the transition state of the gas-phase oxygen transfer MoCl4 + N2O → MoOCl4 + N2, triplet path
functional: ωB97X-D3(BJ)
interatomic distance R(N-O) of the cleaving bond: 1.43 Å
MBO(N–O) for the breaking bond: 0.80
Mo-O distance (forming bond): 1.96 Å
Mayer bond order of the incipient Mo···O bond: 0.85

product complex of the gas-phase oxygen transfer RhCp + N2O → RhOCp + N2, triplet
functional: ωB97X-D3(BJ)
d(N–O) for the bond broken by the reaction: 2.71 Å
N–O Mayer BO (bond cleaved in the reaction): 0.00
Rh-O bond distance (bond that forms during the reaction): 1.79 Å
Mayer bond order for the rhodium–oxygen bond established in the course of the reaction: 1.30

gas-phase oxygen transfer Rh(acac) + N2O → RhO(acac) + N2, acac: acetylacetonate
functional: ωB97X-D3(BJ)
R_N–O (reacting bond in reactant 2): 1.18 Å
Mayer bond order of the second reactant's reacting nitrogen–oxygen bond: 1.74
N Hirshfeld charge (reaction site, second reactant): 0.22 e

the reactant complex of the gas-phase oxygen transfer Ru(dmbd)(CO)2 + N2O → RuO(dmbd)(CO)2 + N2, singlet; dmbd: 2,3-dimethylbutadiene
functional: ωB97X-D3(BJ)
d(N–O) for the bond broken by the reaction: 1.18 Å
N–O Mayer BO (bond cleaved in the reaction): 1.85
Ru-O bond distance (bond that forms during the reaction): 4.42 Å
Mayer bond order for the ruthenium–oxygen bond established in the course of the reaction: 0.02